{"formula": "CaIrIn4", "sg": "Pmma", "case": "(001) surface, 14.9 Å film", "xc": "r²SCAN", "vacuum work function [eV]": 3.49}
{"formula": "AuMn3N", "sg": "Pm-3m", "xc": "mTASK", "remark": "not the ground state", "D(E) averaged from about 0.4 eV below to about 0.4 eV above EF [states/eV per atom]": 0.241, "spin polarization ratio near the Fermi energy [%]": -15.67, "largest local magnetic moment (spin contribution) [Bohr magnetons]": 3.937}